formula, space group, system, method, remark, result, experiment
MgZn7S5Se3, "Cm, no. 8", "substitutional As impurity at the S site (site 3 of 5), sublattice concentration 1/10", r2SCAN, doubtful, net μ_spin per cell 0.333 μB; largest on-site spin moment 0.104 μB, -
ordered LaAs0.5Sb0.5, -, "film with its surfaces parallel to the (110) planes, approx. thickness: 9 Å, orientation: {100} (parent cubic basis), substitution: Y for outermost La", PBEsol, -, electron work function 4.2 eV, -
SnGe4Se4Te, "R3m, no. 160", "(11-20) facet, 8.0 Å thin film", HISS, -, electron affinity (EA) 4.0 eV, -
Ti2Ta, P6/mmm, "(10-11) surface, 6.8 Å film", HSEsol, -, calculated E_g 0.0 eV, -
Cs2MnF5, "P4/mmm, no. 123", -, PBEsol, not the ground state, largest on-site spin moment 3.642 μB, -
Ga2Al4P3Sb3, "P-4m2, no. 115", "neutral antisite P on the Al sublattice (site 1 of 2), 24-atom supercell", PBEsol, doubtful, net μ_spin per cell 0.336 μB; largest on-site spin moment 0.032 μB, -
ilmenite-type zinc metatitanate, "R-3, no. 148", "substitutional Na impurity at the Zn site, sublattice concentration 1/8", PBEsol, -, calculated largest gap near E_F 3.135 eV; calculated energy gap between occupied and unoccupied states 0.000 eV, undoped ZnTiO3 (R-3): band gap = 3.1 eV
SrGe2I6, -, 2D form, r2SCAN, -, valence band maximum below the vacuum level 6.2 eV, -
TaMoS3Se, "Pmc2_1, no. 26", "2D form, 1L nanosheet", r2SCAN, doubtful: it includes the strain energy of another functional's geometry, formation energy from the elements -1.0 eV atom⁻¹, -
SrPtO3, "Cmcm, no. 63", -, BEEF-vdW, doubtful, hole effective mass (harmonic mean over directions) 1.994 m₀, -
In2Al2PAs3, "P3m1, no. 156", -, PET-OMAD-S (machine-learned potential), -, formation energy from the elements -0.3 eV atom⁻¹, -
PrCo2Si2, "I4/mmm, no. 139", "(100) facet, 3.9 Å thin film", MS-PBEl, doubtful: it includes the strain energy of another functional's geometry, surface formation energy 1.9 J m⁻², -